Calculations on Ag10Te [Cmcm] with r2SCAN+rVV10 yield a density ρ of 9.98 g/cm3, a decomposition energy (negative if stable) of 17 meV atom⁻¹, an atomization energy per atom of 3.11 eV atom⁻¹ and a total density of states (TDOS) at E_F of 0.27 per eV per atom.
With r2SCAN meta-GGA, we obtain for Y5TaN6 [C2/c] a bulk modulus of 193 GPa.